DFT results

Calculations on the reaction O-H* + Ru(tmm)(CO)3 → O-Ru(CO)3(tmm·H)* (Ru(tmm)(CO)3 = tricarbonyl(trimethylenemethane)ruthenium) at a full inhibitor layer of ethanol (bound by EtOH + OH* → C2H5O* + H2O; 5.6 per nm²), less one molecule per cell, on native copper oxide modeled as Cu2O(100) with 5.6 bridging OH nm⁻² (at a gas pressure of 10 Pa, in a 1.43 nm² simulation cell) with transition-state theory on r²SCAN+rVV10 (remark: not checked against measurements; with estimated vibrations) yield a log10 of the attempt frequency for reaction from the adsorbed state in s⁻¹ at 250 °C of 12.9 and a log10[k(250 °C)/s⁻¹] for the adsorbed precursor state reacting of -4.9. Calculations on the reaction [C2H3O2]* + HfCp(OMe)3 → OMe* + [C2H3O2]Hf(C5H5)(OMe)2 (HfCp(OMe)3 = (cyclopentadienyl)trimethoxohafnium) at a full inhibitor layer of acetic acid (bound by AcOH + OH* → C2H3O2* + H2O; 3.4 per nm²), less one molecule per cell, on OH-terminated amorphous SiO2 (4.1 OH nm⁻²) (at a gas pressure of 10 Pa, in a 1.45 nm² simulation cell) with transition-state theory on r²SCAN+rVV10 (remark: not checked against measurements; one patch of a glass that a learned potential made; the slab has a lower form; with estimated vibrations) yield a log10 of the attempt frequency for reaction from the adsorbed state in s⁻¹ at 250 °C of 13.1 and a log10[k(250 °C)/s⁻¹] for the adsorbed precursor state reacting of 2.0. Calculations on the reaction HfCp(NMe2)3 → Hf(C5H5)(NMe2)2* + NMe2* (HfCp(NMe2)3 = (cyclopentadienyl)tris(dimethylamido)hafnium) at a full inhibitor layer of 1,2,4-triazole (bound by triazole → C2H3N3*; 3.8 per nm²), less one molecule per cell, on pristine Ru(0001) (at a gas pressure of 10 Pa, in a 1.57 nm² simulation cell) with transition-state theory on r²SCAN+rVV10 (remark: not checked against measurements; an unconfirmed saddle; with estimated vibrations) yield a log10 of the attempt frequency for reaction from the adsorbed state in s⁻¹ at 250 °C of 8.4 and a log10[k(250 °C)/s⁻¹] for the adsorbed precursor state reacting of 1.4. Calculations on the reaction Hthd → C11H19O2* + H* (by C-H scission, with the H going to the surface's N; Hthd = 2,2,6,6-tetramethyl-3,5-heptanedione (enol)) on bare TiN(100) (1.78 nm² cell, gas at 10 Pa) with transition-state theory on r²SCAN+rVV10 (remark: this method missed its lab check on sticking probabilities; with estimated vibrations) yield a log10 of the attempt frequency for reaction from the adsorbed state in s⁻¹ at 250 °C of 14.4 and a log10[k(250 °C)/s⁻¹] for the adsorbed precursor state reacting of -4.6. Calculations on the reaction Hf(NMe2)4 → C8H23HfN4* + H* (by C-H scission; Hf(NMe2)4 = tetrakis(dimethylamido)hafnium) at a full inhibitor layer of p-toluidine (bound by toluidine → C7H8N* + ½ H2; 2.0 per nm²) on bare W(110) (1.48 nm² cell, gas at 10 Pa) with transition-state theory on r²SCAN+rVV10 (remark: not checked against measurements; an unconfirmed saddle; the inhibitors move aside, over an unknown barrier; with estimated vibrations) yield a log10 of the attempt frequency for reaction from the adsorbed state in s⁻¹ at 250 °C of 8.5 and a log10[k(250 °C)/s⁻¹] for the adsorbed precursor state reacting of -6.9. With transition-state theory on r²SCAN+rVV10, we obtain for the reaction N-H* + Ru(tmm)(CO)3 → N-Ru(CO)3(tmm·H)* (Ru(tmm)(CO)3 = tricarbonyl(trimethylenemethane)ruthenium) at a full inhibitor layer of benzenethiol (bound by PhSH + NH2* → C6H5S* + NH3; 3.4 per nm²) on amorphous Si3N4 with surface densities of 4.3 NH2 and 4.3 NH per nm² (at a gas pressure of 10 Pa, in a 1.16 nm² simulation cell) (remark: not checked against measurements; from a constrained structure, not a true saddle; its edge-sharing tetrahedra may be unusually reactive; one patch of a glass that a learned potential made; the slab has a lower form; with estimated vibrations) a log10 of the attempt frequency for reaction from the adsorbed state in s⁻¹ at 250 °C of 13.2 and a log10[k(250 °C)/s⁻¹] for the adsorbed precursor state reacting of -24.6. Calculations on the reaction MoCl5 → MoCl4* + Cl* at a full inhibitor layer of butanal (bound by butanal → C4H7O* + ½ H2; 5.9 per nm²) on bare Mo(110) (1.54 nm² cell, gas at 10 Pa) with transition-state theory on r²SCAN+rVV10 (remark: not checked against measurements; each molecule is taken to wait as the bound ion; from a constrained structure, not a true saddle; the adsorbed precursor is ionized, so this holds only at about one per cell; the inhibitors move aside, over an unknown barrier; the rate leaves out the wait in a deeper state, so may be far too fast; the top may be a constrained point on the way into the layer; with estimated vibrations) yield a log10 of the attempt frequency for reaction from the adsorbed state in s⁻¹ at 400 °C of 12.2 and a log10[k(400 °C)/s⁻¹] for the adsorbed precursor state reacting of 3.9. Calculations on the reaction Mo(CO)6 → Mo(CO)5* + CO at a full inhibitor layer of methanesulfonic acid (bound by MeSO3H + OH* → CH3SO3* + H2O; 3.6 per nm²) on OH-terminated amorphous Al2O3 (7.2 OH nm⁻²) (at a gas pressure of 10 Pa, in a 1.11 nm² simulation cell) with transition-state theory on r²SCAN+rVV10 (remark: not checked against measurements; an unconfirmed saddle; one patch of a glass that a learned potential made; the slab has a lower form; with estimated vibrations) yield a log10 of the attempt frequency for reaction from the adsorbed state in s⁻¹ at 250 °C of 13.5 and a log10[k(250 °C)/s⁻¹] for the adsorbed precursor state reacting of -14.0. Calculations on the reaction [C6H4N3]* + Ru(EtCp)2 → EtCp* + [C6H4N3]Ru(EtCp)* (Ru(EtCp)2 = bis(ethylcyclopentadienyl)ruthenium) at a full inhibitor layer of benzotriazole (bound by benzotriazole → C6H4N3* + ½ H2; 4.7 per nm²) on pristine Cu(111) (at a gas pressure of 10 Pa, in a 1.48 nm² simulation cell) with transition-state theory on r²SCAN+rVV10 (remark: not checked against measurements; a surface atom is drawn up, over an unknown barrier; from a constrained structure, not a true saddle; with estimated vibrations) yield a log10 of the attempt frequency for reaction from the adsorbed state in s⁻¹ at 250 °C of 13.9 and a log10[k(250 °C)/s⁻¹] for the adsorbed precursor state reacting of -47.0. With transition-state theory on r²SCAN+rVV10, we obtain for the reaction butanal → C4H7O* + H* (by C-H scission) on amorphous MoO3, OH coverage 4.1 nm⁻² (native MoOx model) (at a gas pressure of 10 Pa, in a 1.46 nm² simulation cell) (remark: this method missed its lab check on sticking probabilities; from a constrained structure, not a true saddle; its electronic state is in doubt; one patch of a glass that a learned potential made; with estimated vibrations) a log10 of the attempt frequency for reaction from the adsorbed state in s⁻¹ at 250 °C of 11.8 and a log10[k(250 °C)/s⁻¹] for the adsorbed precursor state reacting of -9.4. Calculations on the reaction Hf(NMe2)4 → Hf(NMe2)3* + NMe2* (Hf(NMe2)4 = tetrakis(dimethylamido)hafnium) at a full inhibitor layer of aniline (bound by aniline → C6H6N* + ½ H2; 2.0 per nm²) on pristine Co(0001) (at a gas pressure of 10 Pa, in a 1.47 nm² simulation cell) with transition-state theory on r²SCAN+rVV10 (remark: not checked against measurements; the inhibitors move aside, over an unknown barrier; with estimated vibrations) yield a log10 of the attempt frequency for reaction from the adsorbed state in s⁻¹ at 250 °C of 9.9 and a log10[k(250 °C)/s⁻¹] for the adsorbed precursor state reacting of 1.7. With transition-state theory on r²SCAN+rVV10, we obtain for the reaction SiMe3(NMe2) → SiMe3* + NMe2* (SiMe3(NMe2) = (dimethylamino)trimethylsilane) on bare Ir(111) (1.02 nm² cell, gas at 10 Pa) (remark: this method missed its lab check on sticking probabilities; a structure isn't fully relaxed; with estimated vibrations) a log10 of the attempt frequency for reaction from the adsorbed state in s⁻¹ at 250 °C of 11.6 and a log10[k(250 °C)/s⁻¹] for the adsorbed precursor state reacting of 1.7. With transition-state theory on r²SCAN+rVV10, we obtain for the reaction [C6H6N]* + HfCl4 → Cl* + [C6H6N]HfCl3 at a full inhibitor layer of aniline (bound by aniline + OH* → C6H6N* + H2O; 4.2 per nm²) on OH-terminated amorphous HfO2 (6.7 OH nm⁻²) (at a gas pressure of 10 Pa, in a 1.19 nm² simulation cell) (remark: not checked against measurements; from a constrained structure, not a true saddle; one patch of a glass that a learned potential made; with estimated vibrations) a log10 of the attempt frequency for reaction from the adsorbed state in s⁻¹ at 250 °C of 13.1 and a log10[k(250 °C)/s⁻¹] for the adsorbed precursor state reacting of 1.3. With transition-state theory on r²SCAN+rVV10, we obtain for the reaction Ge-H* + BuSH → Ge-SBu* + H2 (BuSH = butanethiol) on Si0.5Ge0.5(100), with OH on each dimer's Si and H on its Ge, on alternate sides of the row (at a gas pressure of 10 Pa, in a 1.22 nm² simulation cell) (remark: this method missed its lab check on sticking probabilities; one random arrangement of the alloy; with estimated vibrations) a log10 of the attempt frequency for reaction from the adsorbed state in s⁻¹ at 250 °C of 12.1 and a log10[k(250 °C)/s⁻¹] for the adsorbed precursor state reacting of -3.5. Calculations on the reaction C3H9Si* + H2O → C3H10OSi + H* at a full inhibitor layer of (dimethylamino)trimethylsilane (bound by SiMe3(NMe2) + H* → SiC3H9* + C2H7N; 3.9 per nm²) on OH-terminated amorphous Ta2O5 (4.7 OH nm⁻²) (at a gas pressure of 10 Pa, in a 1.27 nm² simulation cell) with transition-state theory on r²SCAN+rVV10 (remark: this method missed its lab check on layers' densities and losses; a higher saddle may lie on the way; one patch of a glass that a learned potential made; the slab has a lower form; with estimated vibrations) yield a log10 of the attempt frequency for reaction from the adsorbed state in s⁻¹ at 250 °C of 13.3 and a log10[k(250 °C)/s⁻¹] for the adsorbed precursor state reacting of -3.6. With transition-state theory on r²SCAN+rVV10, we obtain for the reaction Ru(tmm)(CO)3 → Ru(tmm)(CO)2* + CO (Ru(tmm)(CO)3 = tricarbonyl(trimethylenemethane)ruthenium) at a full inhibitor layer of trimethoxy(propyl)silane (bound by Si(nPr)(OMe)3 + H* → SiC5H13O2* + CH4O; 2.3 per nm²) on hydroxylated monoclinic ZrO2 (-111) surface with a bridging OH density of 4.5 nm⁻² (at a gas pressure of 10 Pa, in a 1.33 nm² simulation cell) (remark: not checked against measurements; from a constrained structure, not a true saddle; with estimated vibrations) a log10 of the attempt frequency for reaction from the adsorbed state in s⁻¹ at 250 °C of 12.9 and a log10[k(250 °C)/s⁻¹] for the adsorbed precursor state reacting of -40.1. With transition-state theory on r²SCAN+rVV10, we obtain for the reaction TiBr4 → TiBr3* + Br* (opening one of the surface's Si-Si bonds) on H/Si(100)-(2×1) at one H per dimer atom (at a gas pressure of 10 Pa, in a 1.18 nm² simulation cell) (remark: this method missed its lab check on sticking probabilities; with estimated vibrations) a log10 of the attempt frequency for reaction from the adsorbed state in s⁻¹ at 250 °C of 12.1 and a log10[k(250 °C)/s⁻¹] for the adsorbed precursor state reacting of -1.2. Calculations on the reaction Ru(tmm)(CO)3 → Ru(tmm)(CO)2* + CO* (Ru(tmm)(CO)3 = tricarbonyl(trimethylenemethane)ruthenium) at a full inhibitor layer of ethanol (bound by EtOH → C2H5O* + ½ H2; 4.2 per nm²) on pristine Pt(111) (at a gas pressure of 10 Pa, in a 1.67 nm² simulation cell) with transition-state theory on r²SCAN+rVV10 (remark: not checked against measurements; from a constrained structure, not a true saddle; the reference layer relaxed to a lower form; the top may be a constrained point on the way into the layer; with estimated vibrations) yield a log10 of the attempt frequency for reaction from the adsorbed state in s⁻¹ at 250 °C of 11.8 and a log10[k(250 °C)/s⁻¹] for the adsorbed precursor state reacting of -3.9. With transition-state theory on r²SCAN+rVV10, we obtain for the reaction O-[C4H12NSi]* + Ru(EtCp)2 → O-Ru(EtCp)* + [C4H12NSi]EtCp* (Ru(EtCp)2 = bis(ethylcyclopentadienyl)ruthenium) at a full inhibitor layer of bis(dimethylamino)dimethylsilane (bound by SiMe2(NMe2)2 + H* → SiC4H12N* + C2H7N; 2.0 per nm²), less one molecule per cell, on OH-terminated amorphous TiO2 (4.1 OH nm⁻²) (at a gas pressure of 10 Pa, in a 1.46 nm² simulation cell) (remark: not checked against measurements; an unconfirmed saddle; one patch of a glass that a learned potential made; with estimated vibrations) a log10 of the attempt frequency for reaction from the adsorbed state in s⁻¹ at 250 °C of 12.7 and a log10[k(250 °C)/s⁻¹] for the adsorbed precursor state reacting of -22.4.